First-principles data

We ran r²SCAN+rVV10 on AgMnI₃O₉ in P-1, no. 2 and found that its hole mass (at 3° from c) is 14 m_e.

When PbTi2O5 in Pmmn is calculated with DFT-r2SCAN, the hole mass (along c) is 1.4 m_e, the hole mass (along a) is 1.9 m_e and the hole mass (along b) is 2.6 m_e.

We ran DFT-r2SCAN on AuAgF₃ in Pmmn, no. 59 and found that its hole mass (along c) is 0.12 m_e, its hole mass (along b) is 2.0 m_e and its hole mass (along a) is 41 m_e.

When PmCaKBr₆ in P-31c, no. 163 is calculated with r²SCAN+rVV10, the hole mass (in the ab plane) is 13 m_e and the hole mass (along c) is 1.2 m_e.

We ran r²SCAN+rVV10 on C₁₀H₁₀CaO₈S₂ in P-1, no. 2 and found that its hole mass (at 2° from [1−10]) is 2.9 m_e and its hole mass (at 4° from [110]) is 16 m_e.

When MnBrF in P21/m is calculated with r²SCAN+U+rVV10, the hole mass (along b) is 0.48 m_e and the hole mass (along c) is 26 m_e.

When W₂GaCuO₈ in C2/c, no. 15 is calculated with DFT-r2SCAN, the hole mass (at 2° from a) is 3.0 m_e, the hole mass (at 2° from the normal to the ab plane) is 6.0 m_e and the hole mass (along b) is 11 m_e.

When C₁₇H₁₂ClNO₂ in P-1, no. 2 is calculated with r²SCAN+rVV10, the hole mass (at 13° from b) is 2.5 m_e, the hole mass (at 5° from [1−11]) is 4.2 m_e and the hole mass (at 16° from the normal to the bc plane) is 5.9 m_e.

When TaK₂CsPo₄ in I-42m, no. 121 is calculated with r²SCAN+rVV10, the hole mass (in the ab plane) is 0.73 m_e and the hole mass (along c) is 0.63 m_e.

When C₂PCl₉ in R-3m, no. 166 is calculated with r²SCAN+rVV10, the hole mass (in the ab plane) is 6.7 m_e and the hole mass (along c) is 3.5 m_e.

We ran r²SCAN+U+rVV10 on VMgCs₂Cl₆ in P-3m1, no. 164 and found that its hole mass (in the ab plane) is 26 m_e.

We ran r²SCAN+rVV10 on C₁₇H₁₄ClNO₅ in P-1, no. 2 and found that its hole mass (along a) is 9.6 m_e.

We ran DFT-r2SCAN on GaCaLiN₂ in P2₁/c, no. 14 and found that its hole mass (at 14° from the normal to the ab plane) is 0.84 m_e, its hole mass (along b) is 1.2 m_e and its hole mass (at 14° from a) is 1.4 m_e.

When SrBaAs₂ in P-62m, no. 189 is calculated with r²SCAN+rVV10, the hole mass (in the ab plane) is 1.1 m_e and the hole mass (along c) is 0.52 m_e.

When Sc₃LaSe₆ in P2₁/m, no. 11 is calculated with DFT-r2SCAN, the hole mass (at 5° from [10−1]) is 0.25 m_e, the hole mass (along b) is 0.84 m_e and the hole mass (at 6° from [101]) is 1.1 m_e.

We ran r²SCAN+U on Bi5FeTi3O15 in P21 and found that its hole mass (along a) is 1.7 m_e and its hole mass (along b) is 7.5 m_e.

When CuI₂Br₄ in P1, no. 1 is calculated with r²SCAN+rVV10, the hole mass (at 17° from [011]) is 0.17 m_e, the hole mass (at 9° from [11−1]) is 1.5 m_e and the hole mass (at 26° from [1−11]) is 10 m_e.

We ran r²SCAN+rVV10 on C2H5CuINS in P31c and found that its hole mass (in the ab plane) is 17 m_e and its hole mass (along c) is 0.68 m_e.

When C₆H₁₄O₅ in P2₁, no. 4 is calculated with r²SCAN+rVV10, the hole mass (along b) is 6.1 m_e and the hole mass (along a) is 10 m_e.

We ran DFT-r2SCAN on Ta₂Sr₄O₉ in P6₃/m, no. 176 and found that its hole mass (in the ab plane) is 5.6 m_e and its hole mass (along c) is 13 m_e.

When K₄Cm₂(CO₃)₃F₄ in C2, no. 5 is calculated with DFT-r2SCAN, the hole mass (at 24° from [101]) is 5.8 m_e and the hole mass (along b) is 5.8 m_e.

When CaAgTl₂Cl₅ in Cmc2₁, no. 36 is calculated with r²SCAN+rVV10, the hole mass (along a) is 1.8 m_e and the hole mass (along c) is 2.7 m_e.

When BiCeLiS₄ in Imma, no. 74 is calculated with r²SCAN+rVV10, the hole mass (along c) is 0.86 m_e, the hole mass (along a) is 1.2 m_e and the hole mass (along b) is 2.4 m_e.

When SrRaPo₂ in R-3m, no. 166 is calculated with r²SCAN+rVV10, the hole mass (in the ab plane) is 0.68 m_e and the hole mass (along c) is 0.60 m_e.